First-principles data

transition-state theory on rev-vdW-DF2//r2SCAN+rVV10 gives tricarbonyl(trimethylenemethane)ruthenium adsorbed on a full inhibitor layer of (dimethylamino)trimethylsilane (bound by SiMe3(NMe2) + H* → SiC3H9* + C2H7N; 2.8 per nm²) on amorphous SiO2 surface with an OH density of 4.1 nm⁻² (10 Pa gas pressure, 1.45 nm² cell) (remark: not checked against measurements; one patch of a glass that a learned potential made; the slab has a lower form; with estimated vibrations) a log10(equilibrium coverage) of the molecularly adsorbed species at 250 °C, as a fraction of sites and with reactions neglected of -10.1.